* rhombohedral LaYB6C6 (R3m): DFT (LDA) D(E) averaged from about 0.4 eV below to about 0.4 eV above EF 0.201 states/eV per atom